At the GFN1-xTB (tight binding) level, ordered Ge0.625Si0.375 (Pm) (+3.6% biaxial strain in the (001) plane) shows a volume of 25 Å³ per atom.
At the revTPSS level, open-framework elemental silicon (Si24) shows a calculated band gap of 0.5 eV. As measured, it has a band gap of 1.35 eV (Si24, quasi-direct).
At the MACE-MPA-0 (machine-learned potential) level, intermetallic RuCo8 (I4/mmm) shows a bulk modulus of 201 GPa.
At the PET-OMat-S (machine-learned potential) level, InAl3P3Sb (Amm2) shows a formation energy of -0.3 eV per atom.
According to rVV10, AsF4 (P1) (at 4.5 GPa) has a lowest optical phonon at the zone centre (negative if imaginary) of 64.80 cm⁻¹.
At the HSE03 level, Pb2FeO2F2 (I4/mmm) (remark: doubtful) shows a calculated band gap of 1.9 eV.
According to LAK, tungsten aluminum boride (W8Al3B) (P422) has a density of states within about 0.4 eV of the Fermi level of 0.544 states/eV per atom.
At the HSE06 level, magnesium boronitride (Mg3BN3) (P4/mmm) (at 10 GPa) shows a calculated smallest direct gap of 1.557 eV.